Computed values

* vacuum-separated ZrO2 (111) slab containing 6 cation planes and constructed from the non-centrosymmetric orthorhombic structure (space group Pca2_1), polar axis c, with 1 × (OH⁻ added on the positive face and H⁺ added on the negative face), doped with 1 Ti for Zr per 46 Å² cell, dopants in the outermost cation layer at the polarization's positive face: LDA on r2SCAN+rVV10 geometries (remark: not checked against measurements) solution energy E_sol referenced to rutile-phase TiO2 and monoclinic ZrO2 0.093 eV per Ti